Simulation summary

Task: estimate the r²SCAN on r²SCAN+rVV10 geometries result for a C atom (in C13H17Hf; bonded to H, 2 C and Hf; one of 8 alike) of the adsorbed product of the step O-H* + Hf(MeCp)2Me(OMe) → O-Hf(MeCp)2Me* + MeOH on OH-terminated α-cristobalite SiO2(101) bearing 4.9 single Si–OH groups per square nanometer (coverage 0.61 × 10¹⁴ cm⁻²) (remark: the product may have lower forms).
Answer: Bader charge of C (ground state) -0.27 e, Bader charge of C (with the core hole, counting its charge) -1.28 e, adsorbate's gain of Bader electrons with the core hole (which overstates the charge transfer) 0.08 and range of the initial-state C 1s shifts over the like atoms (highest less lowest) 0.27 eV